First-principles data

PBEsol predicts that ordered Cs0.5Li0.5NbO3 in #160 (remark: doubtful: it includes the strain energy of another functional's geometry) has an energy of formation of -2.45 eV/atom. PET-OMat-S (machine-learned potential) gives IrCuAl4 in #123 an energy of formation of -0.35 eV/atom. PET-OMAD-S (machine-learned potential) predicts that LiMg2Pt in #225 has an energy of formation of -0.60 eV/atom. PBE+U predicts that K2In2Fe2O7 in #162 has an energy of formation of -1.85 eV/atom. MACE-MPA-0 (machine-learned potential) gives FePtNiGa in #216 an energy of formation of -0.28 eV/atom. rev-vdW-DF2 gives PbZnSe2 in #156 an energy of formation of -0.47 eV/atom. PET-OMAD-S (machine-learned potential) gives Zn2SbI in #187 an energy of formation of -0.08 eV/atom. r²SCAN gives ordered Hf0.5Ti0.5S2 in #11 an energy of formation of -1.56 eV/atom.